Relaxed structures from a DFT study of As on Si's site next to Be on Si's site in SiC (P63mc)

They can include metastable forms and reference structures, such as a clean host or a free molecule. Learned potentials proposed many of the starting structures, and made any amorphous part.

A periodic cell (AsBeC200Si198, net moment 1 μB), relaxed in HSE06:
400
Lattice="15.3638 0 0 -7.6819 13.3055 0 0 0 20.1123" pbc="T T T"
Si 0 -0.001 0.001
Si 3.072 0 0.001
Si 6.145 0 0.001
Si 9.218 0 0
Si 12.291 0 0
Si -1.537 2.661 0
Si 1.536 2.66 0
Si 4.609 2.661 0
Si 7.682 2.661 0
Si 10.754 2.661 0
Si -3.073 5.322 0
Si -0.001 5.322 -0.002
Si 3.073 5.322 -0.002
Si 6.145 5.322 0
Si 9.218 5.322 0
Si -4.61 7.983 0
Si -1.537 7.983 0
Si 1.536 7.983 -0.001
Si 4.609 7.984 0
Si 7.681 7.984 0
Si -6.146 10.645 0.002
Si -3.073 10.644 0.001
Si 0 10.644 0
Si 3.073 10.645 0
Si 6.145 10.645 0
C 0 -0.001 1.883
C 3.072 -0.001 1.884
C 6.145 0 1.885
C 9.218 0 1.885
C 12.291 0 1.884
C -1.537 2.661 1.884
C 1.536 2.66 1.885
C 4.609 2.661 1.885
C 7.682 2.661 1.885
C 10.754 2.661 1.885
C -3.073 5.322 1.885
C -0.002 5.322 1.883
C 3.073 5.323 1.883
C 6.145 5.322 1.885
C 9.218 5.322 1.885
C -4.61 7.984 1.885
C -1.537 7.983 1.885
C 1.536 7.983 1.885
C 4.609 7.983 1.885
C 7.682 7.984 1.885
C -6.146 10.646 1.886
C -3.073 10.644 1.885
C 0 10.644 1.885
C 3.072 10.644 1.885
C 6.145 10.644 1.884
Si -0.002 1.771 2.515
Si 3.073 1.77 2.515
Si 6.145 1.774 2.514
Si 9.218 1.774 2.514
Si 12.291 1.773 2.515
Si -1.537 4.434 2.514
Si 1.536 4.435 2.507
Si 4.609 4.435 2.513
Si 7.682 4.435 2.514
Si 10.754 4.435 2.514
Si -3.073 7.096 2.514
Si 0 7.096 2.513
Si 3.073 7.096 2.513
Si 6.145 7.097 2.514
Si 9.218 7.097 2.514
Si -4.61 9.759 2.515
Si -1.537 9.758 2.514
Si 1.536 9.757 2.514
Si 4.61 9.758 2.514
Si 7.681 9.759 2.515
Si -6.146 12.421 2.522
Si -3.074 12.419 2.517
Si -0.001 12.419 2.514
Si 3.073 12.419 2.515
Si 6.146 12.419 2.518
C -0.003 1.771 4.402
C 3.075 1.771 4.404
C 6.145 1.774 4.406
C 9.218 1.774 4.406
C 12.291 1.774 4.406
C -1.537 4.435 4.405
C 1.536 4.441 4.397
C 4.609 4.436 4.405
C 7.682 4.435 4.406
C 10.754 4.435 4.406
C -3.074 7.096 4.406
C -0.001 7.096 4.405
C 3.073 7.096 4.406
C 6.146 7.096 4.406
C 9.218 7.097 4.406
C -4.61 9.758 4.406
C -1.536 9.757 4.405
C 1.536 9.757 4.406
C 4.609 9.757 4.405
C 7.681 9.758 4.405
C -6.146 12.42 4.408
C -3.075 12.42 4.403
C 0 12.418 4.405
C 3.073 12.419 4.406
C 6.146 12.42 4.402
Si 9.219 -0.001 5.026
Si 1.534 2.649 5.007
Si -1.535 2.659 5.028
Si 4.606 2.66 5.024
Si 7.682 2.661 5.025
Si 10.755 2.66 5.026
Si -3.073 5.322 5.026
Si -0.001 5.32 5.025
Si 3.072 5.32 5.025
Si 6.145 5.323 5.026
Si 9.218 5.323 5.026
Si -4.61 7.985 5.026
Si -1.537 7.984 5.025
Si 1.536 7.983 5.026
Si 4.609 7.985 5.026
Si 7.682 7.986 5.026
Si -3.073 10.648 5.023
Si 0 10.644 5.025
Si 3.073 10.645 5.026
Si -6.148 10.65 5.025
Si 6.146 10.65 5.027
Si -1.539 13.303 5.025
Si 4.613 13.304 5.03
Si 0.005 0.001 5.06
Si 3.064 0.001 5.06
C -0.007 0.01 6.911
C 3.076 0.007 6.919
C 6.151 0.003 6.914
C 9.218 0.001 6.914
C 12.287 0.004 6.915
C 4.617 2.661 6.912
C 7.684 2.662 6.913
C 10.752 2.662 6.913
C 13.819 2.659 6.913
C 1.534 2.806 6.859
C -0.005 5.328 6.913
C 3.076 5.327 6.913
C 6.148 5.323 6.914
C 9.218 5.323 6.913
C 12.288 5.322 6.914
C -4.611 7.984 6.913
C -1.537 7.984 6.913
C 1.536 7.982 6.913
C 4.61 7.985 6.913
C 7.682 7.985 6.913
C -6.147 10.647 6.912
C -3.071 10.641 6.912
C 0 10.644 6.913
C 3.072 10.644 6.913
C 6.145 10.645 6.914
Si 4.587 0.876 7.508
Si 7.683 0.887 7.536
Si 10.757 0.886 7.539
Si 13.853 0.875 7.533
Si -0.022 3.541 7.549
Si 3.09 3.541 7.548
Si 6.149 3.547 7.537
Si 9.219 3.549 7.54
Si 12.289 3.545 7.54
Si -1.542 6.211 7.542
Si 1.535 6.207 7.541
Si 4.614 6.212 7.542
Si 7.683 6.212 7.54
Si 10.753 6.21 7.54
Si -3.075 8.872 7.537
Si 0 8.87 7.539
Si 3.073 8.871 7.54
Si 6.148 8.876 7.54
Si 9.217 8.877 7.536
Si -1.537 11.534 7.534
Si 1.537 11.532 7.539
Si 4.611 11.536 7.537
Si -4.614 11.556 7.504
Si 7.685 11.565 7.529
Be 1.529 0.68 7.594
C 1.508 0.902 9.42
C 4.633 0.902 9.425
C 7.683 0.889 9.433
C 10.754 0.888 9.434
C 13.825 0.889 9.433
C -0.006 3.547 9.435
C 3.075 3.548 9.436
C 6.149 3.549 9.433
C 9.218 3.549 9.434
C 12.289 3.549 9.434
C -1.538 6.209 9.434
C 1.535 6.208 9.434
C 4.61 6.21 9.434
C 7.683 6.21 9.433
C 10.754 6.21 9.434
C -3.075 8.87 9.432
C -0.001 8.87 9.433
C 3.072 8.87 9.433
C 6.146 8.871 9.434
C 9.219 8.87 9.432
C -4.609 11.508 9.422
C -1.536 11.532 9.433
C 1.536 11.532 9.433
C 4.608 11.532 9.433
C 7.68 11.534 9.431
As 3.048 0.018 10.045
Si 15.358 0.005 10.045
Si 1.531 2.659 10.04
Si 9.222 0 10.054
Si 12.293 0.002 10.052
Si 4.613 2.684 10.06
Si 7.685 2.663 10.055
Si 10.755 2.661 10.054
Si 13.824 2.657 10.054
Si -0.002 5.321 10.054
Si 3.072 5.325 10.055
Si 6.147 5.326 10.054
Si 9.218 5.323 10.054
Si 12.29 5.321 10.055
Si -1.536 7.982 10.054
Si 1.537 7.983 10.054
Si 4.609 7.985 10.054
Si 7.68 7.984 10.053
Si 10.753 7.982 10.055
Si -3.057 10.633 10.058
Si 0.004 10.642 10.054
Si 3.074 10.645 10.053
Si 6.145 10.647 10.051
Si 9.196 10.635 10.055
Si -1.516 13.298 10.059
C 6.147 0 11.942
C 9.218 0 11.941
C 12.29 0 11.941
C -1.538 2.661 11.942
C 1.536 2.665 11.938
C 4.61 2.662 11.943
C 7.682 2.661 11.942
C 10.754 2.661 11.941
C -3.074 5.323 11.941
C -0.001 5.323 11.941
C 3.073 5.323 11.942
C 6.146 5.323 11.941
C 9.218 5.323 11.941
C -4.61 7.984 11.941
C -1.537 7.983 11.941
C 1.536 7.983 11.941
C 4.609 7.984 11.941
C 7.682 7.984 11.941
C -6.146 10.645 11.94
C -3.072 10.644 11.941
C 0 10.644 11.941
C 3.072 10.645 11.941
C 6.144 10.645 11.941
C 7.678 13.304 11.942
C -4.605 13.304 11.978
Si -0.001 1.774 12.569
Si 3.069 1.797 12.583
Si 6.149 1.776 12.573
Si 9.22 1.774 12.571
Si 12.291 1.774 12.57
Si -1.537 4.435 12.57
Si 1.535 4.437 12.57
Si 4.61 4.441 12.572
Si 7.683 4.436 12.571
Si 10.755 4.435 12.57
Si -3.073 7.095 12.57
Si 0 7.096 12.57
Si 3.073 7.098 12.57
Si 6.145 7.098 12.57
Si 9.218 7.096 12.57
Si -4.61 9.755 12.572
Si -1.533 9.754 12.572
Si 1.538 9.757 12.57
Si 4.609 9.758 12.57
Si 7.677 9.756 12.571
Si -6.168 12.41 12.583
Si -3.054 12.408 12.585
Si 0.005 12.417 12.572
Si 3.074 12.419 12.57
Si 6.142 12.418 12.571
C 0 1.775 14.462
C 3.072 1.774 14.466
C 6.145 1.774 14.463
C 9.218 1.774 14.462
C 12.29 1.774 14.462
C -1.537 4.436 14.462
C 1.536 4.436 14.462
C 4.609 4.436 14.463
C 7.682 4.435 14.462
C 10.754 4.435 14.462
C -3.073 7.097 14.462
C 0 7.097 14.462
C 3.073 7.097 14.462
C 6.145 7.097 14.462
C 9.218 7.097 14.462
C -4.609 9.758 14.462
C -1.537 9.757 14.462
C 1.536 9.757 14.462
C 4.609 9.757 14.462
C 7.682 9.758 14.462
C -6.146 12.419 14.466
C -3.072 12.418 14.467
C 0 12.418 14.463
C 3.072 12.418 14.462
C 6.144 12.418 14.463
Si 3.072 0 15.089
Si 6.148 0.001 15.088
Si 9.219 0 15.085
Si 12.29 0 15.084
Si 15.36 0.002 15.086
Si -1.538 2.662 15.084
Si 1.533 2.663 15.086
Si 4.611 2.663 15.087
Si 7.683 2.662 15.085
Si 10.755 2.661 15.084
Si -3.073 5.322 15.084
Si -0.001 5.323 15.084
Si 3.072 5.323 15.084
Si 6.146 5.323 15.084
Si 9.218 5.322 15.084
Si -4.609 7.982 15.084
Si -1.537 7.982 15.084
Si 1.536 7.983 15.084
Si 4.609 7.984 15.084
Si 7.682 7.983 15.084
Si -3.073 10.641 15.088
Si 0.001 10.644 15.085
Si 3.073 10.645 15.084
Si 6.144 10.645 15.085
Si 9.218 10.642 15.087
C -0.001 0 16.97
C 3.073 0 16.97
C 6.146 0 16.971
C 9.218 0 16.97
C 12.29 0 16.97
C -1.537 2.661 16.969
C 1.536 2.661 16.97
C 4.609 2.661 16.97
C 7.682 2.661 16.97
C 10.754 2.661 16.969
C -3.073 5.322 16.969
C 0 5.322 16.969
C 3.073 5.322 16.969
C 6.145 5.322 16.969
C 9.218 5.322 16.969
C -4.61 7.984 16.969
C -1.537 7.983 16.969
C 1.536 7.983 16.969
C 4.609 7.983 16.969
C 7.682 7.984 16.969
C -6.146 10.644 16.97
C -3.073 10.644 16.971
C 0 10.644 16.97
C 3.072 10.644 16.969
C 6.145 10.644 16.97
Si 1.535 0.887 17.6
Si 4.609 0.887 17.601
Si 7.683 0.887 17.6
Si 10.754 0.887 17.599
Si 13.826 0.887 17.6
Si -0.001 3.548 17.599
Si 3.072 3.549 17.6
Si 6.146 3.549 17.6
Si 9.218 3.548 17.599
Si 12.291 3.548 17.599
Si -1.537 6.209 17.599
Si 1.536 6.209 17.599
Si 4.609 6.21 17.599
Si 7.682 6.21 17.599
Si 10.754 6.209 17.599
Si -3.073 8.87 17.6
Si 0 8.87 17.599
Si 3.073 8.87 17.599
Si 6.145 8.87 17.599
Si 9.218 8.87 17.6
Si -4.61 11.531 17.601
Si -1.536 11.531 17.6
Si 1.537 11.532 17.599
Si 4.609 11.532 17.599
Si 7.681 11.531 17.6
C 1.536 0.887 19.489
C 4.609 0.887 19.49
C 7.682 0.887 19.49
C 10.754 0.887 19.49
C 13.827 0.887 19.49
C 0 3.548 19.49
C 3.072 3.548 19.49
C 6.145 3.548 19.49
C 9.218 3.548 19.49
C 12.291 3.548 19.49
C -1.537 6.209 19.489
C 1.536 6.209 19.489
C 4.609 6.209 19.489
C 7.682 6.209 19.49
C 10.754 6.209 19.49
C -3.073 8.87 19.49
C 0 8.87 19.49
C 3.072 8.87 19.49
C 6.145 8.87 19.49
C 9.218 8.871 19.49
C -4.61 11.531 19.49
C -1.537 11.531 19.49
C 1.536 11.531 19.49
C 4.609 11.531 19.49
C 7.682 11.531 19.49

A periodic cell (AsBeC200Si198, charge -1), relaxed in HSE06:
400
Lattice="15.3638 0 0 -7.6819 13.3055 0 0 0 20.1123" pbc="T T T"
Si 0 0.002 0.003
Si 3.072 0.001 0.001
Si 6.145 0.001 0
Si 9.218 0.001 0
Si 12.292 0 0.001
Si -1.536 2.661 0.003
Si 1.536 2.661 0.003
Si 4.608 2.662 0.001
Si 7.681 2.662 0
Si 10.755 2.661 0
Si -3.072 5.321 0
Si 0 5.321 0.002
Si 3.072 5.321 0.002
Si 6.145 5.322 0
Si 9.218 5.322 0
Si -4.61 7.984 -0.001
Si -1.537 7.983 -0.001
Si 1.537 7.983 0
Si 4.609 7.983 0
Si 7.681 7.984 0
Si -6.146 10.646 0
Si -3.074 10.645 -0.001
Si 0 10.645 -0.001
Si 3.073 10.645 0
Si 6.145 10.645 0.001
C 0 0.002 1.886
C 3.072 0 1.883
C 6.145 0.001 1.885
C 9.218 0 1.885
C 12.291 0 1.883
C -1.536 2.661 1.884
C 1.536 2.661 1.885
C 4.609 2.662 1.883
C 7.681 2.661 1.885
C 10.754 2.661 1.883
C -3.073 5.321 1.886
C 0 5.321 1.885
C 3.072 5.322 1.886
C 6.145 5.322 1.885
C 9.218 5.322 1.885
C -4.61 7.984 1.885
C -1.537 7.984 1.883
C 1.537 7.984 1.883
C 4.609 7.984 1.885
C 7.681 7.984 1.885
C -6.146 10.645 1.885
C -3.074 10.645 1.885
C 0 10.645 1.885
C 3.073 10.645 1.885
C 6.145 10.645 1.885
Si 0 1.777 2.528
Si 3.071 1.775 2.521
Si 6.143 1.775 2.516
Si 9.219 1.775 2.516
Si 12.293 1.774 2.52
Si -1.534 4.431 2.521
Si 1.536 4.432 2.524
Si 4.607 4.434 2.517
Si 7.681 4.435 2.515
Si 10.754 4.433 2.513
Si -3.073 7.096 2.51
Si 0.001 7.094 2.514
Si 3.072 7.095 2.517
Si 6.144 7.096 2.516
Si 9.217 7.096 2.514
Si -4.61 9.759 2.515
Si -1.537 9.759 2.511
Si 1.537 9.757 2.515
Si 4.609 9.758 2.516
Si 7.681 9.759 2.516
Si -6.147 12.422 2.518
Si -3.075 12.421 2.516
Si 0 12.42 2.515
Si 3.074 12.42 2.516
Si 6.146 12.421 2.518
C 0 1.776 4.409
C 3.072 1.775 4.4
C 6.145 1.775 4.406
C 9.217 1.775 4.405
C 12.291 1.775 4.4
C -1.535 4.433 4.406
C 1.538 4.433 4.408
C 4.609 4.435 4.406
C 7.681 4.435 4.406
C 10.752 4.434 4.405
C -3.074 7.097 4.404
C 0 7.096 4.399
C 3.072 7.096 4.406
C 6.145 7.096 4.406
C 9.218 7.096 4.406
C -4.61 9.758 4.406
C -1.537 9.761 4.405
C 1.537 9.757 4.406
C 4.609 9.757 4.407
C 7.682 9.758 4.406
C -6.146 12.419 4.406
C -3.074 12.419 4.405
C 0 12.419 4.405
C 3.073 12.418 4.406
C 6.146 12.419 4.406
Si 0 0.01 5.036
Si 3.07 0.008 5.033
Si 6.144 0.002 5.028
Si 9.22 0.001 5.027
Si 12.293 0.006 5.033
Si 4.602 2.659 5.034
Si 7.681 2.66 5.029
Si 10.76 2.655 5.031
Si 0.005 5.309 5.042
Si 3.067 5.318 5.033
Si 6.142 5.321 5.029
Si 9.217 5.321 5.027
Si 12.294 5.313 5.003
Si -4.611 7.985 5.026
Si -1.532 7.985 5.002
Si 1.535 7.981 5.03
Si 4.607 7.983 5.029
Si 7.68 7.985 5.028
Si -6.147 10.65 5.029
Si -3.075 10.649 5.027
Si 0.002 10.647 5.025
Si 3.073 10.646 5.029
Si 6.145 10.649 5.03
Si -1.529 2.659 5.077
Si 1.53 2.661 5.078
C 0 0.002 6.914
C 6.145 0.001 6.913
C 9.217 0.001 6.913
C 1.547 2.656 6.914
C 4.614 2.665 6.916
C 7.681 2.663 6.915
C 10.747 2.664 6.915
C 13.818 2.655 6.914
C 0.032 5.312 6.898
C 3.073 5.32 6.913
C 6.145 5.323 6.914
C 9.217 5.321 6.913
C 12.267 5.305 6.9
C -4.611 7.983 6.914
C -1.542 8.016 6.903
C 1.541 7.985 6.917
C 4.61 7.982 6.914
C 7.682 7.983 6.914
C -6.146 10.645 6.914
C -3.073 10.647 6.913
C -0.001 10.648 6.912
C 3.074 10.644 6.915
C 6.146 10.644 6.914
C -4.61 13.301 6.916
C 4.61 13.3 6.916
Si 1.529 0.929 7.532
Si 4.601 0.892 7.538
Si 7.681 0.889 7.541
Si 10.761 0.887 7.538
Si 13.836 0.927 7.532
Be 0.007 3.521 7.549
Si 3.033 3.529 7.533
Si 6.14 3.545 7.541
Si 9.219 3.544 7.542
Si 12.326 3.503 7.536
As -1.501 6.181 7.529
Si 1.532 6.191 7.541
Si 4.602 6.204 7.541
Si 7.678 6.209 7.542
Si 10.74 6.212 7.547
Si -3.089 8.886 7.547
Si 0.02 8.882 7.544
Si 3.074 8.871 7.542
Si 6.144 8.873 7.542
Si 9.214 8.875 7.542
Si -4.613 11.541 7.541
Si -1.538 11.536 7.542
Si 1.54 11.535 7.541
Si 4.611 11.537 7.541
Si 7.681 11.545 7.54
C 1.536 0.888 9.432
C 4.609 0.888 9.433
C 7.682 0.887 9.434
C 10.755 0.887 9.433
C 13.827 0.889 9.433
C 3.072 3.548 9.433
C 6.145 3.548 9.435
C 9.218 3.548 9.435
C 12.291 3.546 9.432
C 1.536 6.21 9.435
C 4.609 6.21 9.434
C 7.682 6.21 9.434
C 10.755 6.21 9.435
C -3.073 8.871 9.435
C 0.001 8.871 9.434
C 3.072 8.871 9.435
C 6.145 8.871 9.435
C 9.218 8.871 9.435
C -4.609 11.532 9.435
C -1.537 11.532 9.434
C 1.537 11.532 9.434
C 4.609 11.532 9.435
C 7.682 11.532 9.434
C 0 3.548 9.451
C -1.534 6.208 9.464
Si 0 0.01 10.045
Si 3.064 0.009 10.049
Si 12.3 0.007 10.049
Si -1.501 2.677 10.034
Si 1.505 2.678 10.03
Si 4.599 2.665 10.049
Si 0.023 5.268 10.05
Si 3.069 5.314 10.047
Si 6.142 0.004 10.053
Si 9.22 0.003 10.053
Si 7.68 2.662 10.053
Si 10.761 2.661 10.051
Si 6.142 5.321 10.053
Si 9.215 5.319 10.055
Si 12.279 5.303 10.06
Si -1.534 7.997 10.064
Si 1.539 7.975 10.055
Si 4.609 7.982 10.053
Si 7.68 7.984 10.054
Si 10.752 7.984 10.057
Si -6.148 10.649 10.053
Si 0.001 10.648 10.055
Si 3.075 10.645 10.054
Si 6.146 10.648 10.052
Si -3.076 10.651 10.055
C 0 0.001 11.94
C 3.073 0 11.941
C 6.145 0 11.941
C 9.218 0 11.941
C 12.29 0 11.941
C 1.542 2.658 11.943
C 4.61 2.661 11.941
C 7.682 2.661 11.942
C 10.754 2.661 11.941
C 13.822 2.658 11.944
C -3.071 5.323 11.942
C 0 5.33 11.948
C 3.072 5.322 11.94
C 6.145 5.322 11.941
C 9.219 5.322 11.942
C -4.609 7.984 11.943
C -1.536 7.983 11.944
C 1.536 7.985 11.943
C 4.609 7.984 11.942
C 7.682 7.984 11.942
C -6.146 10.645 11.941
C -3.073 10.645 11.942
C 0 10.645 11.941
C 3.072 10.645 11.942
C 6.145 10.645 11.941
Si 0.001 1.779 12.563
Si 3.069 1.777 12.567
Si 6.143 1.776 12.568
Si 9.219 1.775 12.568
Si 12.295 1.775 12.567
Si -1.531 4.428 12.566
Si 1.535 4.429 12.565
Si 4.606 4.434 12.567
Si 7.681 4.435 12.568
Si 10.755 4.432 12.569
Si -3.073 7.095 12.57
Si 0.003 7.093 12.571
Si 3.072 7.094 12.568
Si 6.144 7.096 12.568
Si 9.217 7.096 12.569
Si -4.611 9.759 12.569
Si -1.537 9.76 12.57
Si 1.538 9.757 12.569
Si 4.609 9.758 12.568
Si 7.681 9.759 12.568
Si -6.147 12.423 12.566
Si -3.075 12.421 12.568
Si 0 12.42 12.568
Si 3.075 12.42 12.568
Si 6.147 12.422 12.566
C 0 1.774 14.462
C 3.074 1.773 14.464
C 6.146 1.774 14.462
C 9.218 1.774 14.462
C 12.289 1.773 14.464
C -1.537 4.436 14.463
C 1.537 4.436 14.463
C 4.609 4.435 14.462
C 7.682 4.435 14.462
C 10.755 4.435 14.462
C -3.073 7.097 14.462
C 0 7.099 14.465
C 3.072 7.097 14.462
C 6.145 7.097 14.462
C 9.218 7.097 14.462
C -4.609 9.758 14.462
C -1.537 9.758 14.462
C 1.536 9.758 14.462
C 4.609 9.758 14.462
C 7.682 9.758 14.462
C -6.146 12.419 14.462
C -3.073 12.418 14.462
C 0 12.419 14.462
C 3.072 12.419 14.462
C 6.145 12.419 14.462
Si 0 0.002 15.081
Si 3.072 0.001 15.082
Si 6.145 0.001 15.082
Si 9.219 0 15.082
Si 12.291 0.001 15.082
Si -1.536 2.66 15.08
Si 1.536 2.661 15.08
Si 4.608 2.661 15.082
Si 7.682 2.661 15.082
Si 10.755 2.66 15.082
Si -3.071 5.321 15.082
Si 0 5.322 15.081
Si 3.072 5.322 15.082
Si 6.144 5.322 15.082
Si 9.218 5.322 15.082
Si -4.609 7.984 15.083
Si -1.536 7.983 15.084
Si 1.536 7.984 15.083
Si 4.608 7.984 15.082
Si 7.681 7.984 15.082
Si -6.146 10.646 15.082
Si -3.073 10.646 15.082
Si 0 10.645 15.082
Si 3.073 10.645 15.082
Si 6.145 10.646 15.082
C 0 0 16.969
C 3.072 0 16.969
C 6.145 0 16.969
C 9.218 0 16.969
C 12.291 0 16.97
C -1.537 2.661 16.969
C 1.536 2.661 16.969
C 4.609 2.662 16.969
C 7.682 2.662 16.969
C 10.754 2.662 16.97
C -3.073 5.323 16.969
C 0 5.323 16.969
C 3.073 5.323 16.969
C 6.145 5.323 16.969
C 9.218 5.323 16.969
C -4.61 7.984 16.969
C -1.537 7.984 16.97
C 1.537 7.984 16.97
C 4.609 7.984 16.969
C 7.682 7.984 16.969
C -6.146 10.645 16.969
C -3.073 10.645 16.969
C 0 10.645 16.969
C 3.073 10.645 16.969
C 6.145 10.645 16.969
Si 1.536 0.888 17.599
Si 4.608 0.888 17.598
Si 7.682 0.887 17.598
Si 10.755 0.887 17.598
Si 13.828 0.888 17.598
Si 0 3.548 17.598
Si 3.072 3.548 17.599
Si 6.145 3.548 17.598
Si 9.218 3.548 17.598
Si 12.292 3.548 17.598
Si -1.536 6.209 17.599
Si 1.536 6.209 17.598
Si 4.608 6.209 17.598
Si 7.681 6.209 17.598
Si 10.755 6.209 17.598
Si -3.073 8.871 17.598
Si 0 8.87 17.598
Si 3.073 8.871 17.598
Si 6.145 8.871 17.598
Si 9.218 8.871 17.598
Si -4.61 11.532 17.598
Si -1.537 11.532 17.598
Si 1.537 11.532 17.598
Si 4.609 11.532 17.598
Si 7.682 11.533 17.599
C 1.536 0.887 19.49
C 4.609 0.887 19.49
C 7.682 0.887 19.49
C 10.755 0.887 19.489
C 13.827 0.887 19.49
C 0 3.548 19.489
C 3.072 3.548 19.49
C 6.145 3.549 19.49
C 9.218 3.549 19.49
C 12.291 3.548 19.49
C -1.537 6.209 19.49
C 1.536 6.209 19.49
C 4.609 6.209 19.49
C 7.681 6.21 19.49
C 10.754 6.209 19.49
C -3.073 8.871 19.49
C 0 8.871 19.49
C 3.073 8.871 19.49
C 6.145 8.871 19.49
C 9.218 8.871 19.49
C -4.61 11.532 19.489
C -1.537 11.532 19.49
C 1.536 11.532 19.49
C 4.609 11.531 19.49
C 7.682 11.532 19.49
